First-principles data

formula	case	functional	remark	result
otherwise H-terminated diamond(001)-(2×1) surface	reaction SiH3* → SiH2* + H* (decomposition of an adsorbed fragment; the group's H moves to a surface C atom that is bonded to its site) at the two atoms of one dimer (C-SiH3 and bare C), surface supercell of 1.01 nm²	rev-vdW-DF2//r²SCAN+rVV10	r2SCAN+rVV10 missed its lab check on barriers	E_act 0.82 eV; reverse activation barrier Ea(rev) 1.45 eV
GaAs (110) surface, otherwise clean	reaction CH3* + H* → CH4(g) (recombinative desorption) at two bonded surface atoms (Ga-CH3 and Sb-H), surface supercell of 1.35 nm²	ωB97M-V//r²SCAN+rVV10	r2SCAN+rVV10 missed its lab check on barriers	E_act 1.52 eV; ΔE‡_rev (adsorbed products) 2.10 eV
clean GaP(110) surface	etch step (*P)2(*PF)GaF → the surface without it + GaF(g) (GaF leaving; once the site has reacted with 1 F2), cell area 1.25 nm²	HSE06-D3(BJ)//r²SCAN+rVV10	not checked against measurements; a spin crossing wasn't calculated; a structure isn't fully relaxed; it's only for a move to another site; its electronic state is in doubt; the saddle may be that of another motion	E_act 3.36 eV; barrier for the reverse step, starting from the adsorbed products 1.35 eV
methylated silica glass (SiCOH) with equal numbers of methyl groups and Si atoms (simulation cell Si22C22O33H66)	reaction Si-O + H2S → Si-SH + H-O of one molecule with one Si-O bond, at the bond with the lowest-energy activated complex found	r²SCAN on r²SCAN+rVV10 geometries	barely checked against measurements; the glass is a bond-switching model; probably about 0.2 eV too low, to judge by coupled cluster on molecules	activation barrier ΔE‡ referenced to the molecule's most stable precursor state at the bond 1.78 eV
hydroxylated α-Al2O3(0001) surface (15.3 bridging OH nm⁻²)	reaction O-H* + O-Co(C5H5)* → (O)2Co* + CpH (later ligand exchange; following O-H* + CoCp2 → O-Co(C5H5)* + CpH; the grafted Co is bonded to one O and two OH of the surface), surface supercell of 1.37 nm²	rev-vdW-DF2//r²SCAN+rVV10	r2SCAN+rVV10 missed its lab check on barriers; a spin crossing wasn't calculated; the reference surface isn't in its lowest form; the surface rearranged as it relaxed	forward activation energy, maximum minimum-to-transition-state rise 1.59 eV
BPSG with an atomic ratio B:P:Si = 3:2:14 (modeled as Si28B6P4O75)	reaction B-O + CH3OH → B-OCH3 + H-O of one molecule with one B-O bond, at a representative 1.35 Å B–O bond, attacked B coordinated by 3 O, leaving O by 1 B and 1 Si, B–O–Si angle 149°	rev-vdW-DF2 on r²SCAN+rVV10 geometries	barely checked against measurements; the glass is a bond-switching model; probably about 0.2 eV too low, to judge by coupled cluster on molecules; the attacked bond doesn't fully break	activation barrier ΔE‡ referenced to the molecule's most stable precursor state at the bond 1.21 eV
amorphous Si28B24N54C8H10 cell representing SiBCN with 8 at.% H	reaction B-C + CH3OH → B-OCH3 + H-C of one molecule with one B-C bond, arithmetic mean across 3 typical bonds	PBE0-D3(BJ) on r²SCAN+rVV10 geometries	barely checked against measurements; the glass is a bond-switching model; this glass's gap and easiest reactions may be those of defects; probably about 0.2 eV too low, to judge by coupled cluster on molecules; many such bonds gave no path; at some sites it includes the molecule's move from another atom, where it may react more easily	activation barrier ΔE‡ referenced to the molecule's most stable precursor state at the bond 2.61 eV
bixbyite In2O3(111) ALD starting surface with 3.4 bridging hydroxyls (OH) per nm²	reaction O-H* + Ta(NMe2)5 → O-Ta(NMe2)4* + HNMe2 (first ligand exchange), surface supercell of 1.78 nm²	rev-vdW-DF2//r²SCAN+rVV10	r2SCAN+rVV10 missed its lab check on barriers; a barrierless path may exist	surface reaction barrier from the adsorbed reactant, E_act 0.21 eV; energy of the transition state above the separated reactants -0.93 eV
bare monoclinic WO3(001)	etch step SF4(g) → F (on 1 W) + SF3 (on 1 O) (SF4 breaking its S-F bond), 1.08 nm² cell	rev-vdW-DF2//r²SCAN+rVV10	not checked against measurements; a higher saddle may lie on the way	forward activation barrier starting from the adsorbed reactant 1.21 eV; ΔETS (relative to the separated reactants) 0.44 eV; barrier height for the reverse reaction 0.60 eV; highest overall barrier between any state and a later state on the energy profile 1.21 eV
low-quartz SiO2 (0001) surface capped with F at 9.7 atoms per nm²	etch step (*O)2SiF2 + HF(g) + NH3(g) → (*O)SiF3 + *OH + NH3(g) (HF breaking the Si-O back bond, with NH3 as the proton's relay), in-plane cell area of 1.44 nm²	HSE06-D3(BJ)//r²SCAN+rVV10	r2SCAN+rVV10 missed its lab check on barriers; a barrierless path may exist; a higher saddle may lie on the way; the saddle covers only a later part of the step	activation energy barrier with the start of the path taken as zero 0.23 eV; ΔETS vs. isolated reactants -0.53 eV
otherwise clean Si0.5Ge0.5(001)-(2×1) coherently strained to Si (−2.0% strain)	reaction SiH2Cl* → SiH2* + Cl* (decomposition of an adsorbed fragment; the group's Cl moves to a surface Si atom that is three or more bonds from its site, and its Si atom bonds to a surface Si atom that is two bonds from its site) at the two atoms of one dimer (Si-SiH2Cl and Si-Cl), surface supercell of 2.36 nm²	r²SCAN+rVV10	this method missed its lab check on barriers; a state with two lone dangling bonds may have a lower, spin-polarized form; one random arrangement of the alloy; the reference surface relaxed to a lower form	E_act 0.60 eV; reverse activation barrier Ea(rev) 1.19 eV
fluorinated β-Ga2O3(010), with 11.6 F per nm²	ligand transfer F* + SiCl(CH3)3 → Cl* + SiF(CH3)3, which hands Cl to a top Ga atom (originally bonded to 3 F and 2 O), 1.37 nm² cell	ωB97M-V//r²SCAN+rVV10	r2SCAN+rVV10 missed its lab check on barriers; the surface is metastable, as it has a lower form	forward activation barrier starting from the adsorbed reactant 0.68 eV; ΔETS (relative to the separated reactants) -0.35 eV; barrier for the reverse step, starting from the adsorbed products 1.37 eV